{"formula": "Ca3SiO4Br2", "sg": "P-1", "xc": "DFT-r2SCAN", "conduction-band effective mass [m_e]": 0.42}